Computed values

We ran r2SCAN+rVV10 with HSE06 band edges on the cubic Si(110)/orthorhombic La₂TiO₅(001) heterojunction and found that its valence band offset ΔEv (positive if lower in the substrate) is 3.31 eV and its conduction band offset ΔEc (positive if lower in the substrate) is -0.666 eV.